Simulation summary

[r2SCAN] amorphous SiO2/largely crystalline HfO2 with an oxide layer of 75% P and 25% Li (remark: a learned potential made the glass): threshold shift = -0.681 V, added thickness = 3.216 Å, energy per cation from its crystalline oxide = -0.931 eV
[r²SCAN+rVV10] I41/amd BaCu2O2(112) on Fm-3m CeO2(111): work of separation = 1.41 J/m², shortest distance across = 1.78 Å, interface dipole = 0.19 eV
[r²SCAN+rVV10] ZrC(100) (Fm-3m)/Ba2NF(0001) (R-3m) interface (remark: this method failed a lab check: work of separation): work of separation = 0.92 J/m²
[r²SCAN+rVV10] ErAs(100) (Fm-3m)/AlInP2(001) (P-4m2) [zincblende (100)] interface (remark: this method failed a lab check: work of separation): work of separation = 1.30 J/m²
[r²SCAN+rVV10 with HSE06 band edges] ZrSi2(021) (Cmcm)/Mg3BN3(10-10) (P63/mmc) (remark: this method failed a lab check: a barrier's change between two metals on one substrate): electron barrier = 1.62 eV, hole barrier = 0.96 eV
[r²SCAN+rVV10] Os(0001) coating on rutile-type SiO2(110): spacing = 1.99 Å
[r2SCAN] AlGaN2(000-1) with a ZrRu2 overlayer: interface energy = -1.20 J/m²
[r2SCAN] Pd on AlGaN2(000-1): interface energy = 0.31 J/m²
[r²SCAN+rVV10] TiH2(112) (I4/mmm)/GeTe(100) (Fm-3m) interface: shortest distance across = 2.40 Å, interface dipole = -1.00 eV
[r2SCAN] AlP(001) with a V2Ga5 overlayer: interface energy = 1.08 J/m²
[r²SCAN+rVV10 with HSE06 band edges] Tl(0001) coating on β-silicon nitride-type Si3N4(10−10): electron barrier = 3.73 eV
[r²SCAN+rVV10] HoAs(100) (Fm-3m)/BaCu4S3(010) (Cmcm) interface (remark: this method failed a lab check: work of separation): work of separation = 0.81 J/m²
[r²SCAN+rVV10] WSi2(001) (I4/mmm)/Sr4As2O(001) (I4/mmm) interface (remark: this method failed a lab check: work of separation): work of separation = 1.04 J/m²
[r2SCAN] interface between crystalline NbC and a-HfSiO4, with 4.5 interfacial O atoms per nm² (remark: a learned potential made the glass): work function of the parted electrode = 4.914 eV
[a dielectric-dependent hybrid + SOC] SrSnO3/BaxSr1−xZrO3 (x = 0.5) heterostructure, coherently strained to (001)-oriented Ba0.5Sr0.5ZrO3 (remark: this method failed a lab check: barrier for electrons): electron barrier from the first layer into the second = 1.816 eV
[r²SCAN with hybrid band edges] a-La0.7Be0.3O0.82N0.35 in contact with GaSb (remark: a learned potential made the glass; this method failed its lab check): electron barrier = 1.613 eV, hole barrier = 1.289 eV
[r²SCAN+rVV10] Ru(0001) coating on MgWO4(010) (remark: this method failed a lab check: a work of adhesion's change between two substrates): work of separation = 1.13 J/m², work of adhesion (at most twice the metal's surface energy) = 1.13 J/m², contact angle = 131 degrees
[r²SCAN with HSE06 band edges] Si(110) with a NiSi overlayer, with Ag segregated at the interface (remark: this method failed its lab check): electron barrier = 0.52 eV, hole barrier = 0.60 eV
[r2SCAN] Cl_i at the In0.5Al0.5P/In0.5Ga0.5P(001) heterointerface, 1.55×10¹⁴ per cm²: energy relative to the main interface site (as an interstitial, in the interior of In0.5Ga0.5P) = 0.16 eV, energy relative to the main interface site (as an interstitial, in the interface) = 0.00 eV, energy relative to the main interface site (as an interstitial, in the interior of In0.5Al0.5P) = 0.05 eV
[r²SCAN+rVV10 with HSE06 band edges] CuScO2(11-20) (P63/mmc) deposited on TiO2(112) (I41/amd): valence offset (film less substrate) = 2.07 eV, conduction offset (film less substrate) = 2.13 eV
[r²SCAN+rVV10] Sr2Si(001) (Pnma)/GeO2(10-10) (P3121) interface: work of separation = 2.88 J/m², shortest distance across = 1.73 Å, interface dipole = -2.86 eV
[r2SCAN] ZnO(10-10) with a Tm overlayer: interface energy = -8.47 J/m²
[r2SCAN] diamond(100) with a ScSi overlayer: interface energy = 2.03 J/m²
[r²SCAN+rVV10 with HSE06 band edges] NiAl(110) coating on CaO(001): electron barrier = 2.18 eV